Calculated properties

- IrPtZnAl (P4mm): r2SCAN intraband plasma frequency 5.31 eV, root-mean-square Fermi velocity 9.02 ×10⁵ m/s, interconnect figure of merit ρλ 16.8 ×10⁻¹⁶ Ω m², ħω_p,min 4.60 eV, Drude plasma energy (maximum over directions) 5.63 eV, ρ0λ along the best axis 14.1 ×10⁻¹⁶ Ω m²
- TbAgSn (P6_3mc): r2SCAN intraband plasma frequency 1.85 eV, root-mean-square Fermi velocity 5.10 ×10⁵ m/s, interconnect figure of merit ρλ 81.5 ×10⁻¹⁶ Ω m², ħω_p,min 1.27 eV, Drude plasma energy (maximum over directions) 2.08 eV, ρ0λ along the best axis 67.2 ×10⁻¹⁶ Ω m²
- Ca5Bi3 (P6_3/mcm): r²SCAN+rVV10 intraband plasma frequency 0.76 eV, root-mean-square Fermi velocity 2.49 ×10⁵ m/s, interconnect figure of merit ρλ 234 ×10⁻¹⁶ Ω m², ħω_p,min 0.51 eV, Drude plasma energy (maximum over directions) 1.10 eV, ρ0λ along the best axis 116 ×10⁻¹⁶ Ω m²
- Hf7Pt3 (P6_3mc): r2SCAN intraband plasma frequency 1.66 eV, root-mean-square Fermi velocity 1.49 ×10⁵ m/s, interconnect figure of merit ρλ 30.6 ×10⁻¹⁶ Ω m², ħω_p,min 1.65 eV, Drude plasma energy (maximum over directions) 1.67 eV, ρ0λ along the best axis 29.8 ×10⁻¹⁶ Ω m²
- V2MoB6 (P6/mmm): r2SCAN intraband plasma frequency 5.56 eV, root-mean-square Fermi velocity 5.08 ×10⁵ m/s, interconnect figure of merit ρλ 8.78 ×10⁻¹⁶ Ω m², ħω_p,min 5.02 eV, Drude plasma energy (maximum over directions) 6.51 eV, ρ0λ along the best axis 6.30 ×10⁻¹⁶ Ω m²
- TiNbAl (Pnma): r2SCAN intraband plasma frequency 2.36 eV, root-mean-square Fermi velocity 2.13 ×10⁵ m/s, interconnect figure of merit ρλ 20.0 ×10⁻¹⁶ Ω m², ħω_p,min 2.13 eV, Drude plasma energy (maximum over directions) 2.60 eV, ρ0λ along the best axis 17.5 ×10⁻¹⁶ Ω m²
- Y3Ir2AuZn3 (P-62m): r2SCAN intraband plasma frequency 3.40 eV, root-mean-square Fermi velocity 4.14 ×10⁵ m/s, interconnect figure of merit ρλ 20.3 ×10⁻¹⁶ Ω m², ħω_p,min 2.81 eV, Drude plasma energy (maximum over directions) 4.35 eV, ρ0λ along the best axis 11.3 ×10⁻¹⁶ Ω m²
- Sc10Sn3Bi3 (P-62m): r2SCAN intraband plasma frequency 1.55 eV, root-mean-square Fermi velocity 1.93 ×10⁵ m/s, interconnect figure of merit ρλ 44.4 ×10⁻¹⁶ Ω m², ħω_p,min 1.21 eV, Drude plasma energy (maximum over directions) 2.06 eV, ρ0λ along the best axis 26.1 ×10⁻¹⁶ Ω m²
- ZrAuZn4 (P6/mmm): r2SCAN intraband plasma frequency 5.41 eV, root-mean-square Fermi velocity 6.85 ×10⁵ m/s, interconnect figure of merit ρλ 12.1 ×10⁻¹⁶ Ω m², ħω_p,min 4.80 eV, Drude plasma energy (maximum over directions) 6.46 eV, ρ0λ along the best axis 8.91 ×10⁻¹⁶ Ω m²
- FeCu2Al3 (Cmmm): r2SCAN intraband plasma frequency 4.45 eV, root-mean-square Fermi velocity 6.10 ×10⁵ m/s, interconnect figure of merit ρλ 16.1 ×10⁻¹⁶ Ω m², ħω_p,min 3.52 eV, Drude plasma energy (maximum over directions) 5.13 eV, ρ0λ along the best axis 11.9 ×10⁻¹⁶ Ω m²
- TiPt3Al (C2/c): r2SCAN intraband plasma frequency 3.65 eV, root-mean-square Fermi velocity 4.57 ×10⁵ m/s, interconnect figure of merit ρλ 18.1 ×10⁻¹⁶ Ω m², ħω_p,min 2.33 eV, Drude plasma energy (maximum over directions) 5.00 eV, ρ0λ along the best axis 10.1 ×10⁻¹⁶ Ω m²
- Pd9Ga2Sb (P4/mmm): r2SCAN intraband plasma frequency 3.31 eV, root-mean-square Fermi velocity 3.03 ×10⁵ m/s, interconnect figure of merit ρλ 15.7 ×10⁻¹⁶ Ω m², ħω_p,min 3.17 eV, Drude plasma energy (maximum over directions) 3.37 eV, ρ0λ along the best axis 15.7 ×10⁻¹⁶ Ω m²